According to r²SCAN+rVV10 with HSE06 band edges, Br substituting for Te in BiSiTe3 (P-31m) (in the growth that favours it most) has a defect formation enthalpy with the Fermi energy at midgap of 0.72 eV.

At the r²SCAN with HSE06 band edges level, As substituting for O in β-Ga2O3 (C2/m) (site 4i at 0.5 0 0.76) (remark: further charges may be stable) shows a no. of unpaired electrons for defect charge +3 of 0.00, a no. of unpaired electrons for defect charge +1 of 0.00, a no. of unpaired electrons for defect charge 0 of 1 and a no. of unpaired electrons for defect charge -1 of 0.00.

At the r²SCAN+U level, a neutral O monovacancy in wolframite-type NiMoO4 (site 4g at 0.28 0.39 0.43, O-rich) shows a ΔM_net of 0.0 μ_B.

According to r²SCAN+rVV10, C8H8Cu3I3N6S (P-1) has an electron affinity E_EA of the free-standing monolayer of 1.94 eV, an overall nucleus-to-nucleus thickness of the 2D sheet of 13.62 angstrom, a bulk layer spacing d of 10.79 angstrom and a shortest interlayer contact of 2.35 angstrom.

At the r2SCAN level, the (101) surface of orthorhombic NiGe (Pnma) (top layer Ge, then Ge and 2 Ni) shows a shift of the outer Ge atoms toward the vacuum, relative to the slab midplane of -0.06 angstrom.

At the r²SCAN with HSE06 band edges level, Be on B's site in KZn2(BO3)Cl2 (R32) (in the growth that favours it most) (remark: further charges may be stable) shows a defect formation enthalpy with the Fermi energy at midgap of 1.50 eV.

At the r2SCAN level, the (100) surface of SrSiN2 (P2_1/c) (top layer Sr, then 2 N) shows a shift of the outer Sr atoms toward the vacuum, relative to the slab midplane of -0.17 angstrom.

At the r2SCAN level, the (110) surface of Ba3Ca2Si2N6 (C2/c) (top layer N, then Ba, from the bulk band edges) shows an electron affinity χ of 0.20 eV.

At the r2SCAN level, the (010) surface of NbRh2 (Cmmm) (top layer Rh, then Nb) shows a workfunction of 4.74 eV.

According to r²SCAN+rVV10, a random substitutional alloy of Pt(Te0.74Se0.26)2 (P-3m1) has an E_mix of 17.1 meV/atom, a solid-solution interaction parameter W of 0.134 eV per shared site, a mass density of 9.81 g/cm^3 and a V/V_Vegard − 1 of 0.1 %.

At the r2SCAN level, Mg3BN3 (P63/mmc) shows a shortest B–N bond length of 1.34 angstrom and a shortest Mg–N bond length of 2.04 angstrom.

According to r2SCAN, the (101) surface of ZrPd2Pt5 (I4/mmm) (top layer a half layer of Pt, then Pt and Pd) has a half the trace of the surface stress tensor (tensile positive) of 1.8 N/m.